DFT results

r2SCAN+rVV10 run on InGaZnO₄ (amorphous, bare surface), surface Zn atom (bonded to 3 O, and to Cl of the adsorbate; 1.7 Å below the adsorbate-free surface's top heavy atom) beside reacted SiCl4 (split into Cl3Si (on O and Zn) and Cl (on Ga)), adsorbate coverage of 0.86 per nm² (remark: one small patch, and a learned potential made the glass; other products may be lower) finished: shortest Zn–O bond length = 1.88 Å, max. Zn-O bond distance = 1.98 Å, substrate–adsorbate bond distance d(Zn–Cl) = 2.44 Å